H2 adsorbed on Ru(0001) precovered with 1.3 dmpd per nm², 1.59 nm² cell, dmpd: 2,4-dimethylpentadienyl / r2SCAN+rVV10//rev-vdW-DF2 (remark: the same calculation in rev-vdW-DF2 missed its lab check on clean surfaces; it may split as it lands; the clean surface's cell may differ in width) / adsorption energy relative to that on the clean surface (positive = destabilized) 0.01 eV
N2H4 on acac-precovered Rh(111) (1.3 acac/nm²), 1.57 nm² cell, acac: acetylacetonate / rev-vdW-DF2 (remark: this method missed its lab check on clean surfaces; the clean surface's cell may differ in width) / adsorption energy relative to that on the clean surface (positive = destabilized) -0.23 eV
MoO2Br2 adsorbed on Mo(110) precovered with 10.7 NH per nm², 1.12 nm² cell / rev-vdW-DF2 (remark: this method missed its lab check on clean surfaces; the layer rearranges into a higher form than its reference, and a lower one may exist; it may split as it lands) / adsorption energy relative to that on the clean surface (positive = destabilized) 2.65 eV
Al(CH3)2 adsorbed on Al-terminated θ-CuAl2(001) precovered with 2.2 acac per nm², 1.83 nm² cell, acac: acetylacetonate / RPBE//rev-vdW-DF2 (remark: the same calculation in rev-vdW-DF2 missed its lab check on clean surfaces; the surface itself rearranges; the layer has a lower arrangement that the search missed; the clean surface's cell may differ in width) / adsorption energy relative to that on the clean surface (positive = destabilized) 0.61 eV